DFT results

crystal, symmetry, functional, result
orthorhombic SrMg2Ir, Cmcm, r2SCAN, Ir-site Vzz 7.02 ×10²¹ V/m²; iridium electric field gradient (EFG) asymmetry parameter 0.89; modulus of the iridium nuclear quadrupole coupling e²Qq/h 138 MHz; highest ν_NQR(Ir) 77.9 MHz
orthorhombic La5PtIn2, Pbam, r2SCAN, Pt-site Vzz 35.5 ×10²¹ V/m²; platinum electric field gradient (EFG) asymmetry parameter 0.15
hexagonal MgHf2Al3, P63/mmc, r2SCAN, Hf-site Vzz -4.35 ×10²¹ V/m²; hafnium electric field gradient (EFG) asymmetry parameter 0.00
orthorhombic SrCaPt, Pnma, r2SCAN, Pt-site Vzz -4.30 ×10²¹ V/m²; platinum electric field gradient (EFG) asymmetry parameter 0.99
orthorhombic ScCoIr2B2, Cmmm, r2SCAN, B-site Vzz -0.31 ×10²¹ V/m²; boron electric field gradient (EFG) asymmetry parameter 0.21; modulus of the boron nuclear quadrupole coupling e²Qq/h 0.305 MHz; highest ν_NQR(B) 0.154 MHz
tetragonal TaVRhIr, I-4m2, r2SCAN, Ta-site Vzz -3.44 ×10²¹ V/m²; tantalum electric field gradient (EFG) asymmetry parameter 0.30; modulus of the tantalum nuclear quadrupole coupling e²Qq/h 264 MHz; highest ν_NQR(Ta) 56.0 MHz
tetragonal VRu2Pt, P4/mmm, r2SCAN, Ru-site Vzz 1.13 ×10²¹ V/m²
rhombohedral IrTe2Cl, R3m, r2SCAN+rVV10, Ir-site Vzz 18.6 ×10²¹ V/m²; iridium electric field gradient (EFG) asymmetry parameter 0.00; modulus of the iridium nuclear quadrupole coupling e²Qq/h 367 MHz; highest ν_NQR(Ir) 184 MHz
monoclinic Zr2PtGa2, C2/m, r2SCAN, Pt-site Vzz 21.3 ×10²¹ V/m²; platinum electric field gradient (EFG) asymmetry parameter 0.23
orthorhombic La2RhPt7Ge, Amm2, r2SCAN, Rh-site Vzz -2.32 ×10²¹ V/m²; rhodium electric field gradient (EFG) asymmetry parameter 0.26
triclinic Ir2Cu2Zn3, P-1, r2SCAN, Ir-site Vzz -5.48 ×10²¹ V/m²; iridium electric field gradient (EFG) asymmetry parameter 0.52; modulus of the iridium nuclear quadrupole coupling e²Qq/h 108 MHz; highest ν_NQR(Ir) 56.4 MHz
tetragonal TiIrGa5, P4/mmm, r2SCAN, Ir-site Vzz 6.43 ×10²¹ V/m²; iridium electric field gradient (EFG) asymmetry parameter 0.00; modulus of the iridium nuclear quadrupole coupling e²Qq/h 127 MHz; highest ν_NQR(Ir) 63.5 MHz
tetragonal K4OsO4, I4/m, r2SCAN, Os-site Vzz 30.6 ×10²¹ V/m²; osmium electric field gradient (EFG) asymmetry parameter 0.00
rhombohedral Ca3Ni8Pt, R-3m, r2SCAN, Pt-site Vzz -34.1 ×10²¹ V/m²; platinum electric field gradient (EFG) asymmetry parameter 0.00
tetragonal Ba2AuIn7, P-4m2, r2SCAN, Au-site Vzz -9.23 ×10²¹ V/m²; gold electric field gradient (EFG) asymmetry parameter 0.00
Li3SrOsN3, R-3, r2SCAN, Os-site Vzz 6.52 ×10²¹ V/m²; osmium electric field gradient (EFG) asymmetry parameter 0.06; modulus of the osmium nuclear quadrupole coupling e²Qq/h 136 MHz; highest ν_NQR(Os) 67.9 MHz
triclinic Ag2HgSnI6, P1, r2SCAN+rVV10, Hg-site Vzz 42.7 ×10²¹ V/m²; mercury electric field gradient (EFG) asymmetry parameter 0.05; modulus of the mercury nuclear quadrupole coupling e²Qq/h 400 MHz; highest ν_NQR(Hg) 200 MHz
rhombohedral HgZr4(PO4)6, R-3, r2SCAN, Hg-site Vzz -15.6 ×10²¹ V/m²; mercury electric field gradient (EFG) asymmetry parameter 0.00; modulus of the mercury nuclear quadrupole coupling e²Qq/h 146 MHz; highest ν_NQR(Hg) 73.1 MHz
tetragonal LaPd5Au2, I4/mmm, r2SCAN, Au-site Vzz -0.37 ×10²¹ V/m²; gold electric field gradient (EFG) asymmetry parameter 0.00
tetragonal Sr2Rh3PtSn4, P-4m2, r2SCAN, Pt-site Vzz 12.2 ×10²¹ V/m²; platinum electric field gradient (EFG) asymmetry parameter 0.00
orthorhombic Pd4AuTe, Cmmm, r2SCAN, Au-site Vzz -10.8 ×10²¹ V/m²; gold electric field gradient (EFG) asymmetry parameter 0.14; modulus of the gold nuclear quadrupole coupling e²Qq/h 143 MHz; highest ν_NQR(Au) 71.8 MHz; tellurium electric field gradient (EFG) asymmetry parameter 0.79
La6MgCu, I4/mmm, r2SCAN, Mg-site Vzz -0.62 ×10²¹ V/m²; modulus of the magnesium nuclear quadrupole coupling e²Qq/h 2.99 MHz; highest ν_NQR(Mg) 0.897 MHz; Cu-site Vzz -0.29 ×10²¹ V/m²; modulus of the copper nuclear quadrupole coupling e²Qq/h 1.56 MHz; highest ν_NQR(Cu) 0.779 MHz
tetragonal CaAuF4, I4/mcm, r2SCAN, Au-site Vzz -6.27 ×10²¹ V/m²; gold electric field gradient (EFG) asymmetry parameter 0.76
tetragonal EuRuOsP2, I-4m2, r2SCAN, Os-site Vzz 18.6 ×10²¹ V/m²; osmium electric field gradient (EFG) asymmetry parameter 0.00; modulus of the osmium nuclear quadrupole coupling e²Qq/h 386 MHz; highest ν_NQR(Os) 193 MHz
hexagonal Rb2K3AuP2, P63/mmc, r2SCAN+rVV10, Au-site Vzz -63.1 ×10²¹ V/m²; gold electric field gradient (EFG) asymmetry parameter 0.00
monoclinic Rb4AuHCl2, P2/m, r2SCAN+rVV10, Au-site Vzz 1.55 ×10²¹ V/m²; gold electric field gradient (EFG) asymmetry parameter 0.38; modulus of the gold nuclear quadrupole coupling e²Qq/h 20.5 MHz; highest ν_NQR(Au) 10.5 MHz
orthorhombic AuRhSnSe3, Cmcm, r2SCAN, Au-site Vzz -31.2 ×10²¹ V/m²; gold electric field gradient (EFG) asymmetry parameter 0.28; modulus of the gold nuclear quadrupole coupling e²Qq/h 413 MHz; highest ν_NQR(Au) 209 MHz
orthorhombic CaMgPt, Pnma, r2SCAN, Pt-site Vzz -10.6 ×10²¹ V/m²; platinum electric field gradient (EFG) asymmetry parameter 0.54
tetragonal Ba4AgAl, P4/mmm, r2SCAN+rVV10, Ag-site Vzz 1.95 ×10²¹ V/m²; Al-site Vzz -0.65 ×10²¹ V/m²; modulus of the aluminum nuclear quadrupole coupling e²Qq/h 2.32 MHz; highest ν_NQR(Al) 0.696 MHz
triclinic KLaHg2Cl8, P-1, r2SCAN+rVV10, Hg-site Vzz -41.0 ×10²¹ V/m²; mercury electric field gradient (EFG) asymmetry parameter 0.54; modulus of the mercury nuclear quadrupole coupling e²Qq/h 383 MHz; highest ν_NQR(Hg) 201 MHz
SrCaLa2Ir, P4/mmm, r2SCAN, La-site Vzz -7.36 ×10²¹ V/m²; lanthanum electric field gradient (EFG) asymmetry parameter 0.44; modulus of the lanthanum nuclear quadrupole coupling e²Qq/h 36.7 MHz; highest ν_NQR(La) 7.70 MHz
tetragonal Mg2Ir4In2B, I4/mmm, r2SCAN, Ir-site Vzz 24.3 ×10²¹ V/m²; iridium electric field gradient (EFG) asymmetry parameter 0.62